Simulation summary

Task: estimate the HISS result for HfCo2BSi (I4mm).
Answer: mean atomic volume 11 Å3/atom

Task: estimate the PET-OMat-S (machine-learned potential) result for monoclinic HfNi2Te3 (C2/m) (remark: without LO-TO splitting).
Answer: highest optical phonon frequency at Γ 221 cm-1